First-principles data

slab model of the orthorhombic Pca21 Hf0.5Zr0.5O2 (010) surface (free-standing, 6 cation layers), polar axis along c, alternating Hf/Zr layers, 2 extra O per 27 Å² on each face, bound as peroxide / r2SCAN+rVV10 (remark: not checked against measurements; rough) / triplet energy relative to the singlet: 2.9 eV